DFT results

RPBE//r2SCAN+rVV10 run on clean Si(001)-2×1 at an in-plane strain of −1.5%, reaction SiH3CH3(g) → SiH2CH3* + H* (dissociative adsorption) at the two atoms of one dimer (bare Si and bare Si), A = 2.29 nm² per surface cell (remark: r2SCAN+rVV10 missed its lab check on barriers) finished: activation barrier (from the adsorbed state) = 0.36 eV, transition-state energy (relative to the separated reactants) = 0.32 eV, reverse barrier = 1.92 eV
rev-vdW-DF2//r2SCAN+rVV10 run on a-WO₃ surface (4.1 OH nm⁻²) representing the native oxide of tungsten, reaction Hf(NEtMe)4 → Hf(NEtMe)3* + NEtMe* (Hf(NEtMe)4 = tetrakis(ethylmethylamido)hafnium), A = 1.46 nm² per cell (remark: r2SCAN+rVV10 missed its lab check on barriers; from a constrained structure, not a true saddle; one patch of a glass that a learned potential made) finished: activation barrier (from the adsorbed state) = 0.22 eV, transition-state energy (relative to the separated reactants) = -1.35 eV
optB88-vdW//r2SCAN+rVV10 run on amorphous Si3N4 with 4.3 NH2 and 4.3 NH per nm², reaction Mo(CO)6 → MoC6O6(NH2)* (in which the surface's Si-N bond parts, with what it took from the surface in brackets), 1.16 nm² cell (remark: r2SCAN+rVV10 missed its lab check on barriers; its edge-sharing tetrahedra may be unusually reactive; one patch of a glass that a learned potential made; the slab has a lower form) finished: activation barrier (from the adsorbed state) = 1.53 eV, transition-state energy (relative to the separated reactants) = 0.90 eV
rev-vdW-DF2//r2SCAN+rVV10 run on clean tungsten (110) surface, reaction AlEt3 → C6H14Al* + H* (by C-H scission; AlEt3 = triethylaluminium), A = 1.13 nm² per cell (remark: r2SCAN+rVV10 missed its lab check on barriers; a lower path may exist; a lower, reacted state exists) finished: activation barrier (from the adsorbed state) = 0.34 eV
rev-vdW-DF2//r2SCAN+rVV10 run on amorphous InGaZnO₄ surface with an OH density of 6.9 nm⁻², reaction O-AlCl2* + H2O → O-AlCl(OH)* + HCl (co-reactant's ligand exchange; following O-H* + AlCl3 → O-AlCl2* + HCl; the grafted Al is bonded to one O and one OH of the surface), A = 1.16 nm² per surface cell (remark: r2SCAN+rVV10 missed its lab check on barriers; a higher saddle may lie on the way; one patch of a glass that a learned potential made; the barrier may be largely the molecule's release from another site) finished: activation barrier (from the adsorbed state) = 0.85 eV, transition-state energy (relative to the separated reactants) = 0.03 eV, reverse barrier (from the adsorbed products) = 0.13 eV, overall barrier (largest rise from any state to a later one, desorption included) = 1.17 eV
optB88-vdW//r2SCAN+rVV10 run on amorphous HfO₂ surface with an OH density of 6.7 nm⁻², reaction OH* + benzotriazole → C6H4N3* + H2O, A = 1.19 nm² per cell (remark: r2SCAN+rVV10 missed its lab check on barriers; a lower path may exist; one patch of a glass that a learned potential made; other bonds change too) finished: activation barrier (from the adsorbed state) = 0.46 eV, transition-state energy (relative to the separated reactants) = -1.16 eV
HSE06-D3(BJ)//r2SCAN+rVV10 run on α-cristobalite SiO2(101) with 4.9 single silanols per nm², etch step (*CH2)2(*O)SiF + HF(g) → (*CH2)2SiF2 + *OH (HF breaking the Si-O back bond; CH2 in place of two of the site's O neighbours), 1.63 nm² cell (remark: r2SCAN+rVV10 missed its lab check on barriers) finished: activation barrier (from the adsorbed state) = 1.86 eV, transition-state energy (relative to the separated reactants) = 1.23 eV, reverse barrier = 1.28 eV
optB88-vdW//r2SCAN+rVV10 run on H-capped germanium (100)-(2×1) surface, one H on each atom of the dimers, reaction SiH3Me → SiH2Me* + H* (SiH3Me = methylsilane), A = 1.28 nm² per cell (remark: r2SCAN+rVV10 missed its lab check on barriers) finished: activation barrier (from the adsorbed state) = 1.61 eV, transition-state energy (relative to the separated reactants) = 1.29 eV